Calculated properties

[PET-OMAD-S (machine-learned potential)] TaNbCN (space group Cm), at 1.5 GPa: volume = 10.9 Å³ per atom
[LDA (VWN)] Bi3SbTe6 (space group R-3m) (remark: doubtful: the gap is so narrow that the bands may be crossed or inverted): calculated band gap = 0.10 eV
[rigid-ion Morse (force field)] Mg6ZnO7 (space group C2/m) (remark: without LO-TO splitting): highest zone-center phonon frequency = 688 cm⁻¹
[PET-OMat-S (machine-learned potential)] VNbCN (space group P3m1), +3% (11-20) biaxial strain, out-of-plane dimension fixed: energy relative to the unstrained cell = 35.85 meV/atom, mean in-plane stress, positive in tension = 17.86 GPa
[revPBE] L10 NiFe (space group P4/mmm): density of states within about 0.2 eV of the Fermi level = 0.662 states/eV per atom, mean Fermi velocity = 4.517 10⁵ m/s, spin polarisation near the Fermi level = -51.23 %, largest spin moment on one atom = 2.697 μB [lab value: Fe0.5Ni0.5 (alloy, Fm-3m): ordered moment 2.54 μB (single crystal, for Fe, 300 K, disordered, neutron scattering)]
[PW91] W3MoO12 (space group I4mm), -3% biaxial strain in the (001) plane (remark: doubtful: the gap is so narrow that the bands may be inverted): mean electron effective mass = 0.23 electron masses
[PBE+D3(BJ)] ordered SnS1.5Se0.5 (space group Cm), P3m1 configuration: energy relative to the P2/m order = 3.098 meV/atom
[DFT-PBE] OsRuAs4 (space group P2/m), -0.75% [001] uniaxial strain: calculated smallest direct gap = 0.781 eV
[DFT-PBE] PbBi2Te4 (space group I-4m2): formation energy = -0.16 eV per atom [lab value: PbBi2Te4 (R-3m): formation enthalpy -150 kJ/mol]
[HSE06@PBE] ordered Hf0.25Zr0.75Se2 (space group P-43m), P = 1 GPa: calculated band gap = 1.51 eV
[PET-OMat-S (machine-learned potential)] MoSiC2 (space group P3m1): volume = 11.6 Å³ per atom
[DFT-r2SCAN] Ag3In4 (space group I4/mmm): lattice constant a = 3.356 Å, lattice constant c = 27.31 Å, density = 8.452 g/cm³, mean distance to the nearest neighbour = 3.007 Å
[DFT-PBE] CsPbIClBr (space group Pmmm), under +3% shear between [010] and [100]: hole mass (harmonic mean over directions) = 0.184 m_e, energy relative to the unstrained cell = 0.769 meV/atom, shear stress = 0.184 GPa
[DFT-PBE] manganese chromite (space group I41md), under biaxial strain of +3% in the (100) plane: largest spin moment on one atom = 3.780 μB
[DFT-PBE] YSc2AlN4 (space group P2/m): volume = 11.7 Å³ per atom
[HSEsol] Ti2GeO6 (space group C222), +2.4% [100] uniaxial strain, lateral dimensions fixed: calculated smallest direct gap = 5.298 eV
[DFT-PBE] ordered YSc0.5In0.5N2 (space group Cm), -2.25% [100] uniaxial strain, lateral dimensions fixed: mean distance to the nearest neighbour = 2.307 Å, shortest distance from Sc to its first shell of neighbours = 2.240 Å, longest distance from Sc to its first shell of neighbours = 2.354 Å
[Stillinger-Weber (force field)] Zn6S3Se2Te (space group P3m1) (remark: without LO-TO splitting): highest zone-center phonon frequency = 450 cm⁻¹
[DFT-r2SCAN] Hf2P (space group P-62m), under biaxial strain of +1.5% in the (0001) plane: density of states within about 0.2 eV of the Fermi level = 0.750 states/eV per atom, energy relative to the unstrained cell = 7.090 meV/atom, mean in-plane stress, positive in tension = 3.868 GPa
[DFT-r2SCAN] ordered Mo0.5W0.5S1.5Se0.5, 2D slab (remark: doubtful): ionization potential = 6.02 eV
[PET-OMAD-S (machine-learned potential)] ordered InP0.25As0.75 (space group R3m): shear modulus (Hill average) = 26.68 GPa, Young's modulus (Hill average) = 68.95 GPa, elastic constant C11 = 97.25 GPa, elastic constant C12 = 37.14 GPa, elastic constant C13 = 31.09 GPa, elastic constant C33 = 104.2 GPa
[DFT-r2SCAN] ordered Cd0.5Hg0.25Zn0.25S (space group P3m1), under biaxial strain of +0.8% in the (0001) plane: mean electron effective mass = 0.13 electron masses
[DFT (LDA)] Ti2S3Se, sheet, -1% uniaxial strain along a shortest lattice vector: energy relative to the unstrained cell = 1.003 meV/atom, uniaxial stress, positive in tension = -0.752 N/m
[DFT-PBEsol] ordered Sn0.2Si0.8 (space group C2/m), at the lattice parameters of GeSi4: bulk modulus = 115 GPa
[PET-OMAD-S (machine-learned potential)] YScBN3 (space group I4mm): volume = 11.6 Å³ per atom
[DFT-r2SCAN] Ni9Cu3O16 (space group P-4m2): net magnetic moment = 0.11 μB per atom
[PET-OMat-S (machine-learned potential)] ilmenite-type zinc metastannate, under biaxial strain of +0.5% in the (0001) plane: lowest optical phonon at the zone centre (negative if imaginary) = 102.8 cm⁻¹
[GFN1-xTB (tight binding)] zinc-blende Si0.5Sn0.5: Vickers hardness (empirical estimate) = 3.564 GPa, longitudinal speed of sound in a polycrystal = 4.636 km/s, transverse speed of sound in a polycrystal = 2.306 km/s, elastic Debye temperature = 255.3 K
[DFT-PBE] Cd3ZnSe3Te (space group P3m1): calculated smallest direct gap = 0.590 eV
[HSE06@PBE] wurtzite aluminium phosphide, +1% [1-100] uniaxial strain: calculated band gap = 2.59 eV [lab value: unstrained AlP (F-43m): band gap 2.45 eV (300 K)]
[HSE06@PBE] NaLuO2 (space group I41/amd), under biaxial strain of +2.25% in the (001) plane: calculated band gap = 5.70 eV
[DFT-PBEsol] SiSe2 (space group P3121), +1% biaxial strain in the (0001) plane: calculated band gap = 1.46 eV [lab value: unstrained SiSe2 (phase not stated): band gap 2.4 eV]